DFT results

Ti3GeO8 (space group P2), neutral point defect Ge_Ti (site 1 of 3), 24-atom cell, from the pure elements by HSE06 → E_form 4.72 eV